Compound & Symmetry & Functional & Elastic shear modulus [GPa] & Young's modulus [GPa] \\
\hline
Ag$_2$ZnSiO$_4$ & Pc, No. 7 & DFT (r2SCAN) & 18 & 51 \\
YGaTe2 & R-3m & r2SCAN+rVV10 & 26 & 63 \\
TlCu$_3$In$_6$GeSe$_{13}$ & R3, No. 146 & r2SCAN+rVV10 & 16 & 42 \\
LiAl$_2$O$_4$H & R$\bar{3}$m, No. 166 & DFT (r2SCAN) & 77 & 201 \\